First-principles data

Task: estimate the r²SCAN+rVV10 result for C₁₂H₃₀N₂O₁₄ [P1̄].
Answer: elastic constant (C45) 2.3 GPa, elastic constant (C46) -1.2 GPa and elastic constant (C56) -1.2 GPa

Task: estimate the r2SCAN result for Ni₇Ge₄ [P6̄m2].
Answer: elastic constant (C11) 289 GPa, elastic constant (C12) 189 GPa, elastic constant (C13) 98.2 GPa, elastic constant (C33) 290 GPa and elastic constant (C44) 41.2 GPa

Q: What does r²SCAN+rVV10 give for C₁₂H₂₀N₁₀O₆Zn [P1̄]?
A: The elastic constant (C44) is 22.3 GPa, the elastic constant (C55) is 4.4 GPa, the elastic constant (C66) is 3.9 GPa, the elastic constant (C14) is 5.7 GPa, the elastic constant (C15) is 2.2 GPa and the elastic constant (C16) is -0.9 GPa.

Task: estimate the r2SCAN result for ZrSiSe [P4/nmm].
Answer: elastic constant (C11) 243 GPa, elastic constant (C12) 57.5 GPa, elastic constant (C13) 63.6 GPa, elastic constant (C33) 49.0 GPa, elastic constant (C44) 74.2 GPa and elastic constant (C66) 118 GPa

Q: What does r2SCAN give for Sc₂Si [P6̄2m]?
A: The elastic constant (C11) is 163 GPa, the elastic constant (C12) is 48.6 GPa, the elastic constant (C13) is 60.5 GPa, the elastic constant (C33) is 114 GPa and the elastic constant (C44) is 63.1 GPa.

Q: What does r²SCAN+U give for Mo₅Li₁₂O₁₇ [P1̄]?
A: The elastic constant (C45) is 0.1 GPa, the elastic constant (C46) is 5.1 GPa and the elastic constant (C56) is 2.4 GPa.

Q: What does r2SCAN give for Mg2RhIn2 [Ibam] (remark: elastically unstable)?
A: The elastic constant (C44) is -4.2 GPa, the elastic constant (C55) is -25.9 GPa and the elastic constant (C66) is 6.6 GPa.

Task: estimate the r2SCAN result for Fe₃CrMo₂ [R3̄m].
Answer: elastic constant (C11) 324 GPa, elastic constant (C12) 132 GPa, elastic constant (C13) 90.3 GPa, elastic constant (C33) 272 GPa, elastic constant (C44) 82.2 GPa and elastic constant (C14) 26.4 GPa

Q: What does r2SCAN give for TaW [Pm-3m]?
A: The elastic constant (C11) is 371 GPa, the elastic constant (C12) is 201 GPa and the elastic constant (C44) is 64.4 GPa.

Q: What does r2SCAN give for Pd5CuZn6 [Cmmm]?
A: The elastic constant (C44) is 81.0 GPa, the elastic constant (C55) is 81.6 GPa and the elastic constant (C66) is 74.9 GPa.

Task: estimate the r²SCAN+rVV10 result for Tm₂BaTe₄ [Pnma].
Answer: elastic constant (C44) 30.3 GPa, elastic constant (C55) 20.3 GPa and elastic constant (C66) 25.0 GPa

Task: estimate the r2SCAN result for Fe₃Nb₂Si [P6₃/mmc].
Answer: elastic constant (C11) 373 GPa, elastic constant (C12) 123 GPa, elastic constant (C13) 79.6 GPa, elastic constant (C33) 314 GPa and elastic constant (C44) 86.1 GPa

Q: What does r2SCAN give for green phase CuTm₂BaO₅?
A: The elastic constant (C44) is 64.5 GPa, the elastic constant (C55) is 102 GPa and the elastic constant (C66) is 59.4 GPa.

Task: estimate the r2SCAN result for Zr₄SrN₆ [Cmcm].
Answer: elastic constant (C44) 118 GPa, elastic constant (C55) 82.9 GPa and elastic constant (C66) 98.3 GPa

Q: What does r²SCAN+rVV10 give for C₁₀H₈B₂N₄F₄ [C2/m]?
A: The elastic constant (C46) is 1.0 GPa.

Task: estimate the r²SCAN+rVV10 result for LiBa2AlS4 [P21/m].
Answer: elastic constant (C11) 91.7 GPa, elastic constant (C12) 27.8 GPa, elastic constant (C13) 36.8 GPa, elastic constant (C22) 79.3 GPa, elastic constant (C23) 21.3 GPa and elastic constant (C33) 93.0 GPa

Q: What does r2SCAN give for BiIn₃Mg₁₂ [P4/mmm]?
A: The elastic constant (C11) is 71.6 GPa, the elastic constant (C12) is 32.8 GPa, the elastic constant (C13) is 29.2 GPa, the elastic constant (C33) is 73.8 GPa, the elastic constant (C44) is 20.4 GPa and the elastic constant (C66) is 24.5 GPa.

Q: What does r²SCAN+rVV10 give for Bi₃Se₄ [C2/m]?
A: The elastic constant (C44) is 7.9 GPa, the elastic constant (C55) is 12.8 GPa, the elastic constant (C66) is 7.4 GPa, the elastic constant (C15) is -3.6 GPa, the elastic constant (C25) is 0.3 GPa and the elastic constant (C35) is 1.9 GPa.

Task: estimate the r2SCAN result for Pt₂MgBa₂ [Immm].
Answer: elastic constant (C44) 16.0 GPa, elastic constant (C55) 16.2 GPa and elastic constant (C66) 23.5 GPa

Q: What does r2SCAN give for NbAg₃S₄ [Pmn2₁]?
A: The elastic constant (C11) is 58.7 GPa, the elastic constant (C12) is 43.0 GPa, the elastic constant (C13) is 49.3 GPa, the elastic constant (C22) is 60.1 GPa, the elastic constant (C23) is 50.6 GPa and the elastic constant (C33) is 91.1 GPa.

Task: estimate the r²SCAN+rVV10 result for Bi₃AsTe₂ [C2/c].
Answer: elastic constant (C44) 31.3 GPa, elastic constant (C55) 33.1 GPa, elastic constant (C66) 18.1 GPa, elastic constant (C15) -15.8 GPa, elastic constant (C25) 16.7 GPa and elastic constant (C35) -8.7 GPa

Q: What does r2SCAN give for Zr₃Sc₅ [Pmn2₁]?
A: The elastic constant (C11) is 127 GPa, the elastic constant (C12) is 39.6 GPa, the elastic constant (C13) is 38.7 GPa, the elastic constant (C22) is 118 GPa, the elastic constant (C23) is 46.2 GPa and the elastic constant (C33) is 128 GPa.

Task: estimate the r2SCAN result for Zr5Sn3O [P63/mcm].
Answer: elastic constant (C11) 228 GPa, elastic constant (C12) 102 GPa, elastic constant (C13) 69.0 GPa, elastic constant (C33) 231 GPa and elastic constant (C44) 63.1 GPa

Q: What does r2SCAN give for SnNi₂La₂ [Cmmm]?
A: The elastic constant (C44) is 29.6 GPa, the elastic constant (C55) is 22.3 GPa and the elastic constant (C66) is 38.7 GPa.

Q: What does r²SCAN+U give for Sn₂FeZnO₆ [P1]?
A: The elastic constant (C44) is 31.8 GPa, the elastic constant (C55) is 35.4 GPa, the elastic constant (C66) is 78.8 GPa, the elastic constant (C14) is -2.5 GPa, the elastic constant (C15) is -4.6 GPa and the elastic constant (C16) is 2.2 GPa.

Task: estimate the r2SCAN result for ZnSc₄S₂ [Cmcm].
Answer: elastic constant (C44) 24.7 GPa, elastic constant (C55) 53.1 GPa and elastic constant (C66) 81.9 GPa

Q: What does r2SCAN give for Y2GaS [Cmcm]?
A: The elastic constant (C44) is 44.1 GPa, the elastic constant (C55) is 86.0 GPa and the elastic constant (C66) is 46.8 GPa.

Task: estimate the r2SCAN result for Zr₂ON₂ [P1].
Answer: elastic constant (C44) 101 GPa, elastic constant (C55) 97.0 GPa, elastic constant (C66) 96.5 GPa, elastic constant (C14) 1.5 GPa, elastic constant (C15) 1.9 GPa and elastic constant (C16) -0.8 GPa

Q: What does r²SCAN+rVV10 give for Y₃Te₄ [C2/m]?
A: The elastic constant (C44) is 24.7 GPa, the elastic constant (C55) is 30.7 GPa, the elastic constant (C66) is 38.2 GPa, the elastic constant (C15) is 0.8 GPa, the elastic constant (C25) is -7.9 GPa and the elastic constant (C35) is 16.9 GPa.

Q: What does r2SCAN give for Sr2Pd5Pt5 [Pmmm]?
A: The elastic constant (C11) is 282 GPa, the elastic constant (C12) is 107 GPa, the elastic constant (C13) is 101 GPa, the elastic constant (C22) is 241 GPa, the elastic constant (C23) is 99.7 GPa and the elastic constant (C33) is 222 GPa.

Q: What does r2SCAN give for CoMgPr₄ [F4̄3m]?
A: The elastic constant (C11) is 55.9 GPa, the elastic constant (C12) is 29.6 GPa and the elastic constant (C44) is 19.4 GPa.

Task: estimate the r2SCAN result for Os₂CeSi₂ [I4/mmm].
Answer: elastic constant (C11) 275 GPa, elastic constant (C12) 114 GPa, elastic constant (C13) 98.3 GPa, elastic constant (C33) 224 GPa, elastic constant (C44) 92.3 GPa and elastic constant (C66) 126 GPa